Computed values

Formula; Symmetry; Case; Functional; 50% quantile of the κ_L-weighted phonon frequency distribution for a 100 nm grain size [cm^-1]; 90% quantile of the κ_L-weighted phonon frequency distribution for a 100 nm grain size [cm^-1]
VS3; P21/m; for T = 300 K; r2SCAN+rVV10; 95; 178
Gd3SbO3; C2/m; for T = 300 K; r2SCAN; 59; 162